Calculated properties

Formula; System; Theory; Remark; Result
freestanding ZrO2 membrane with (011) faces and 8 cation layers, derived from the polar oIII polymorph (Pca2_1); top and bottom surfaces each with 1 adsorbed NH3 per 38 Å² cell, polar direction c; r²SCAN+rVV10; "not checked against measurements; it may have no barrier to the lower form; only metastable"; d_7,8 (cation layers numbered from the P+ surface) 1.592 angstrom
a free-standing (-101) film of 16 cation layers cut from monoclinic (P21/c) Hf0.5Zr0.5O2; Hf and Zr in alternate planes, bare; r²SCAN+rVV10; not checked against measurements; "cation interlayer distance d_7,8, counted from the surface and averaged over the two sides of the slab 1.978 angstrom; cation interlayer distance d_8,9, counted from the surface and averaged over the two sides of the slab 1.972 angstrom"